1. a-InGaZnO₄ (cooling rate 270 K/ps), O atom (bonded to 3 In; to 3 In and 1 Zn without the defect; 3.18 Å from the defect) at interstitial H (charge -1; as a hydroxyl; nearest metals Ga at 2.5 Å, In at 2.7 Å, Zn at 3.0 Å, In at 3.4 Å and In at 3.5 Å): r2SCAN (remark: such values missed their lab check; a learned potential made the glass; it may ionize in a larger cell; metals trap two of the electrons, and in HSE06 such forms are almost never as stable as charge +1) C_Q(¹⁷O) 3.41 MHz, asymmetry η_Q of the quadrupole coupling tensor 0.42